Q: What does PET-OMat-S (machine-learned potential) give for Ge3C in P63mc?
A: The compression modulus is 82 GPa.

Q: What does GGA-PBE give for cubic FeBiO₃?
A: The spin polarization near the Fermi level is -50.32 % and the highest spin moment of any atom is 2.945 μ_B.
Experimentally, FeBiO3 (R3c) has an ordered moment of 3.75 μB (for Fe).

Q: What does HSE06 give for Ba₂TiRuO₆ in P4/mmm (-1.5% biaxial strain in the (001) plane)?
A: The computed band-gap energy is 0.00 eV.

Q: What does PET-OMAD-S (machine-learned potential) give for tantalum nitride (TaN) in P6₃/mmc (remark: without LO-TO splitting)?
A: The highest Γ-point phonon frequency is 663 cm^-1.

Q: What does GGA-PBE give for WAl4 in Cm (+1% biaxial strain in the (010) plane, other dimensions held)?
A: The mean distance to the closest neighbouring atom is 2.639 Å, the shortest W nearest-neighbour distance is 2.571 Å and the d_max from W to its first coordination shell is 2.864 Å.

Task: estimate the rev-vdW-DF2 result for Ti₂Sn₂S₅Se₃ in Pm (-0.8% uniaxial strain along [100]).
Answer: average volume per atom 22.2 Å³ per atom

Q: What does SevenNet-l3i5 (machine-learned potential) give for MgCuAl₄O₈ in F-43m?
A: The formation energy from the elements is -2.62 eV/atom.

Task: estimate the PW91 result for GaB₂As₃ in Imm2 (+1% biaxial strain in the (001) plane).
Answer: hole effective mass mh* harmonically averaged over directions 0.198 m₀

Task: estimate the GGA-PBE result for PbGe₄Se₂Te₃ in I4mm.
Answer: formation energy from the elements -0.15 eV/atom

Q: What does GW (G0W0@PBE) give for wurtzite AlN in P63mc (+0.5% biaxial strain in the (0001) plane)?
A: The computed minimum direct band gap is 5.535 eV.
In the lab, unstrained AlN (wurtzite, P63mc) shows a band gap of 6.2 eV (300 K, direct).

Q: What does GGA-PBEsol give for an isolated sheet of Hf₃S₅Se?
A: The lattice parameter a is 3.617 Å, the unit-cell edge length b is 18.78 Å, the mean distance to the closest neighbouring atom is 2.538 Å and the distance between the outermost atomic planes is 3.085 Å.

Task: estimate the HSE03 result for YIn₂N₃ in P-3m1.
Answer: computed band-gap energy 1.54 eV

Q: What does vdW-DF-cx give for Ga₂NP in P-6m2 (remark: doubtful)?
A: The density of states N(E) averaged over approximately EF ± 0.2 eV is 0.099 states/eV per atom.

Q: What does r2SCAN+D3(BJ) give for Re₄S₃Se₄Te in Cm?
A: The average nearest-neighbor distance at the 6-coordinate Re site is 2.506 Å.

Q: What does rev-vdW-DF2 give for CrFe₃Tl₂Se₄ in P-4m2?
A: The density of states N(E) averaged over approximately EF ± 0.2 eV is 0.704 states/eV per atom, the spin polarization near the Fermi level is 9.36 % and the highest spin moment of any atom is 1.540 μ_B.

Task: estimate the GGA-PBEsol result for zinc-blende gallium phosphide.
Answer: εs 12.7
In the lab, GaP (F-43m) shows a static permittivity of 11.1 (cubic).